First-principles data

- ordered KPbAs₀.₅Sb₀.₅ (P3m1, No. 156), substitutional Ge impurity at the Sb site, sublattice concentration 1/4: revTPSS (remark: doubtful: it includes the strain energy of another functional's geometry) energy of substitution 0.9 eV
- Mg-Y-Zn compound Mg₇YZn₅ (Cm, No. 8), neutral Zn-site vacancy (12-fold site), 26-atom simulation cell, with respect to the elemental phases: rev-vdW-DF2 (remark: doubtful: it includes the strain energy of another functional's geometry) defect formation energy 1.2 eV
- Ni2InSn3 (Pn-3m): HSE06 calculated bandgap 0.0 eV
- AgBaSbSe₃(0 1 0) surface (P2₁/m, No. 11), 8.5 Å thick film: optB88-vdW E_vac − E_CBM 3.3 eV
- tantalum silicide Ta₂Si (Pnma, No. 62), (1 0 0) surface plane, 13.4 Å thick film: PET-OMat-S (machine-learned potential) surface energy σ 2.9 J/m^2
- Ni2CuZn5 (I4/mmm): r2SCAN unit-cell edge length a 5.275 Å, length of lattice vector c 7.100 Å
- Fe-Pt-Pd-Ni compound Fe₂PtPdNi₂ (P4/mmm, No. 123), (1 0 1) surface plane, 5.1 Å thick film: PBEsol+SOC electronic density of states near the Fermi level (within about 0.2 eV) 1.165 states/eV per atom, maximum local spin moment 2.964 μB, maximum absolute local orbital moment 0.096 μB
- NbSn2S6 (R-3): HSE06+D3(BJ) (remark: doubtful: it includes the strain energy of another functional's geometry) E_f -0.7 eV atom⁻¹
- Sr-Zn-Ga compound Sr₂Zn₆Ga₃, (101̄0) slab, ~13 Å thick, indexed on the ordered crystal's axes, outermost Ga replaced by Tl: HSE06 calculated bandgap 0.0 eV
- Nb-Cu compound Nb₅Cu (P4/mmm, No. 123), (1 1 0) surface plane, 9.3 Å thick film: HSE06 (remark: doubtful: it includes the strain energy of another functional's geometry) surface energy σ 2.3 J/m^2
- Mn-Pd-Ga compound MnPd₂Ga (P4/mmm, No. 123), neutral Ga-on-Pd antisite, 32-atom simulation cell, with respect to the elemental phases: r2SCAN (remark: doubtful: it includes the strain energy of another functional's geometry) defect formation energy 1.1 eV
- Y-Ru-Ni compound Y₂RuNi (P4/mmm, No. 123), substitutional Ta impurity at the Y site, sublattice concentration 1/16: LDA (remark: doubtful: it includes the strain energy of another functional's geometry) energy of substitution 0.2 eV
- Hf-Ir-Al compound HfIrAl₅ (P4/mmm, No. 123), substitutional Nb impurity at the Hf site, sublattice concentration 1/4: LDA (remark: doubtful: it includes the strain energy of another functional's geometry) energy of substitution 0.7 eV
- lithium beryllium nitride LiBeN (P2₁/c, No. 14), (0 0 1) surface plane, 7.1 Å thick film: HISS (remark: doubtful: it includes the strain energy of another functional's geometry) surface energy σ 2.8 J/m^2
- Ba-La-Co compound BaLa₂Co (P3̄m1, No. 164): PBEsol elastic stiffness coefficient c33 30.48 GPa, elastic stiffness coefficient c44 7.89 GPa, polycrystalline Poisson's ratio ν (Hill average) 0.308, polycrystalline P-wave velocity 2.478 km/s, shear sound speed (polycrystalline) 1.306 km/s, Debye temperature (elastic) 133.6 K
- Ti-Ta-W compound TiTaW₂ (Imm2, No. 44): r2SCAN+rVV10 electronic density of states near the Fermi level (within about 0.2 eV) 0.868 states/eV per atom, ⟨v_F⟩ 4.300 10⁵ m/s
- NiTi2O5 (Cmcm), (001) surface, 4.9 Å film: HISS calculated bandgap 5.3 eV
- Ag-Cu compound AgCu₉ (Cmmm, No. 65), (1 0 0) surface plane, 7.3 Å thick film: r2SCAN vacuum work function 4.5 eV
- cadmium mercury zinc sulfide CdHg₄ZnS₆ (Cm, No. 8): HSE06 minimum distance between any two atoms 2.373 Å
- Ta-Mo-Rh compound Ta₃Mo₂Rh (P4/mmm, No. 123): r2SCAN unit-cell edge length a 3.221 Å, length of lattice vector c 9.530 Å
- Zr3CoSi2 (Pnma): SevenNet-l3i5 (machine-learned potential) atomic volume 18 Å3/atom
- Y2CdGe2 (P4/mbm), Sn substituting for Ge, 1 in 12: HSE06 energy of substitution 0.5 eV
- ordered YSc₁.₅Ga₀.₅N₃(1 0 0) surface (C2/m, No. 12), 20.6 Å thick film: HISS calculated minimum vertical band gap 1.956 eV
- sodium barium nitride Na₁₆Ba₆N (Im3̄m, No. 229), neutral Ba-on-Na antisite (6-fold site), 46-atom simulation cell, with respect to the elemental phases: r2SCAN-L (remark: doubtful: it includes the strain energy of another functional's geometry) defect formation energy 0.4 eV
- Y-Ru-Ir compound Y₅RuIr₄ (P4/mmm, No. 123): r2SCAN atomic volume 20 Å3/atom
- yttrium selenide Y₂Se₃ (C2/m, No. 12): GW (G₀W₀@r2SCAN) calculated widest band gap in the vicinity of the Fermi level 2.264 eV, calculated HOMO-LUMO gap 2.264 eV
- scandium indium nitride Sc₂InN (Cmcm, No. 63), (0 0 1) surface plane, 6.7 Å thick film: r2SCAN+D3(BJ)-ATM vacuum work function 3.4 eV
- C₂InNb₄Se(112̄0) surface (P6̄m2, No. 187), 8.1 Å thick film: PBEsol vacuum work function 3.9 eV
- PtPdZn4 (C2/m): r2SCAN+SOC electronic density of states near the Fermi level (within about 0.2 eV) 0.269 states/eV per atom
- cadmium manganese bromide CdMn₂Br₆ (C2/m, No. 12): N12 (remark: doubtful: it includes the strain energy of another functional's geometry) E_f -0.7 eV atom⁻¹
- As₄CdGa₂Si (I4̄2m, No. 121): HSE06 compression modulus 71 GPa
- CSScY (R3m, No. 160), substitutional Zr impurity at the Y site, sublattice concentration 1/13: PET-MAD-S 1.6 (machine-learned potential) energy of substitution -0.5 eV